Computed values

SrCN2 (01-12) with an Al (110) overlayer, lattice match 2 by r²SCAN+rVV10 → shortest distance across the interface 1.97 Å, interfacial dipole shift 1.91 eV